{"formula": "LaAu12Al6", "sg": "R-3m", "xc": "DFT (r2SCAN)", "spectral reflectance R(λ) at 450 nm [%]": 67, "spectral reflectance R(λ) at 550 nm [%]": 73, "spectral reflectance R(λ) at 633 nm [%]": 74, "spectral reflectance R(λ) at 650 nm [%]": 75}
{"formula": "Y2HfO5", "sg": "#62", "xc": "r2SCAN shifted to the HSE06 gap", "a-axis refractive index at 589 nm": 1.97, "refractive index at 589 nm for light polarized along b": 2.00, "c-axis refractive index at 589 nm": 1.96}
{"formula": "CrMnFeGe", "sg": "#216", "xc": "DFT (r2SCAN)", "volume dependence of the magnetic moment, ∂ln m/∂ln V": 1.17, "bulk modulus B [GPa]": 135}
{"formula": "ReFeP", "sg": "#62", "xc": "DFT (r2SCAN)", "perceptual lightness L*": 81, "CIE a*": -1, "CIELAB b* (+ yellow, − blue)": 5, "C*": 5}
{"formula": "Na2CeSnBr8", "sg": "P2/m", "xc": "r2SCAN+rVV10", "closest Sn–Br contact distance [angstrom]": 2.76, "closest Ce–Br contact distance [angstrom]": 2.81, "closest Na–Br contact distance [angstrom]": 2.87}
{"formula": "V2Co9Pd", "sg": "#123", "xc": "DFT (r2SCAN)", "Im ε_inter at ħω = 0.5 eV": 95, "Im ε_inter at ħω = 0.75 eV": 71, "Im ε_inter at ħω = 1 eV": 54, "Im ε_inter at ħω = 1.25 eV": 53, "Im ε_inter at ħω = 1.5 eV": 48, "Im ε_inter at ħω = 2 eV": 32}
{"formula": "RbAgH2Cl4", "sg": "#23", "xc": "r2SCAN+rVV10", "absolute value of the nuclear quadrupole coupling constant of chlorine [MHz]": 22.8, "highest-frequency Cl NQR line [MHz]": 12.0}
{"formula": "CrUS4", "sg": "#10", "xc": "r2SCAN+rVV10", "μ_0M [T]": 0.35}
{"formula": "C16H12Br2N4Zn", "sg": "#2", "xc": "r2SCAN+rVV10", "principal EFG component V_zz at the Zn site [×10²¹ V/m²]": -1.91, "EFG asymmetry (Zn)": 0.90, "absolute value of the nuclear quadrupole coupling constant of zinc [MHz]": 5.63, "highest-frequency Zn NQR line [MHz]": 1.51}
{"formula": "C18H10Cl2O2S2", "sg": "#2", "xc": "r2SCAN+rVV10", "energy separation between the two highest valence bands [eV]": 0.65}
{"formula": "Ba4LaIr3O12", "sg": "#12", "xc": "DFT (r2SCAN)", "a-axis hole effective mass [m_e]": 2.3, "hole effective mass along b [m_e]": 2.7, "hole effective mass m_h* normal to the (001) plane [m_e]": 29}
{"formula": "C16H20O", "sg": "#2", "xc": "r2SCAN+rVV10 shifted to the HSE06 gap", "zero-frequency electronic refractive index": 1.72, "high-frequency dielectric constant": 2.95, "real part of the complex refractive index at 589 nm": 1.75, "long-wavelength Δn": 0.212, "birefringence (λ = 589 nm)": 0.239, "V-number": 34}
{"formula": "Sr3In2O5F2", "sg": "#139", "xc": "DFT (r2SCAN)", "closest In–O contact distance [angstrom]": 2.08, "closest Sr–F contact distance [angstrom]": 2.44, "closest Sr–O contact distance [angstrom]": 2.53}
{"formula": "Bi3AuO6", "sg": "#10", "xc": "DFT (r2SCAN)", "avg. Bader charge (Bi) [e]": 1.95, "avg. Bader charge (Au) [e]": 1.10, "avg. Bader charge (O) [e]": -1.16}
{"formula": "La4BiSbN", "sg": "#63", "xc": "r2SCAN+rVV10", "magnetic moment per atom [μB per atom]": 0.00}
{"formula": "Ba2YIn2Bi4", "sg": "#12", "xc": "r2SCAN+rVV10", "number of electrons in occupied 5p states per Ba atom": 6.0, "Ba 5p-band center vs. E_F (occupied states) [eV]": -14.48, "number of electrons in occupied 4d states per Y atom": 1.9, "number of electrons in occupied 5s states per In atom": 1.4, "In 5s-band center vs. E_F (occupied states) [eV]": -5.39, "number of electrons in occupied 5p states per In atom": 1.9}
{"formula": "Y2Zn3Si", "sg": "#25", "xc": "DFT (r2SCAN)", "principal EFG component V_zz at the Si site [×10²¹ V/m²]": -1.48, "EFG asymmetry (Si)": 0.16}
{"formula": "IrS2Br", "sg": "#166", "xc": "DFT (r2SCAN)", "energy separation between the two highest valence bands [eV]": 0.23}
{"formula": "Li2YInS4", "sg": "#10", "xc": "DFT (r2SCAN)", "energy above the convex hull [meV/atom]": 43, "energy of cohesion [eV atom⁻¹]": 4.27, "mass density [g/cm3]": 3.66}
{"formula": "Sr2LaBiO6", "sg": "P21/c", "xc": "DFT (r2SCAN)", "number of electrons in occupied 5d states per La atom": 1.2, "centre of gravity of the occupied La 5d states with respect to the top of the valence band [eV]": -1.96, "number of electrons in occupied 4f states per La atom": 0.3, "centre of gravity of the occupied La 4f states with respect to the top of the valence band [eV]": -0.98, "number of electrons in occupied 6s states per Bi atom": 1.0, "centre of gravity of the occupied Bi 6s states with respect to the top of the valence band [eV]": -7.94}
{"formula": "C13H12Br2N2Zn", "sg": "#2", "xc": "r2SCAN+rVV10 shifted to the HSE06 gap", "zero-frequency electronic refractive index": 1.90, "high-frequency dielectric constant": 3.60, "real part of the complex refractive index at 589 nm": 2.07, "long-wavelength Δn": 0.487, "birefringence (λ = 589 nm)": 0.813, "E_onset (direct absorption, α = 1/μm) [eV]": 2.55}
{"formula": "FrLi2H3", "sg": "#63", "xc": "DFT (r2SCAN)", "effective electron mass in the b direction [m_e]": 0.41, "m_e*[001] [m_e]": 0.45, "effective electron mass in the a direction [m_e]": 0.51}
{"formula": "Ag2AuSb", "sg": "I4/mmm", "xc": "DFT (r2SCAN)", "perceptual lightness L*": 87, "CIE a*": 1, "CIELAB b* (+ yellow, − blue)": 9, "C*": 9}
{"formula": "Sr2AuAl7", "sg": "#99", "xc": "DFT (r2SCAN)", "closest Au–Al contact distance [angstrom]": 2.57, "Al–Al nearest-neighbor distance [angstrom]": 2.64, "closest Sr–Al contact distance [angstrom]": 3.30}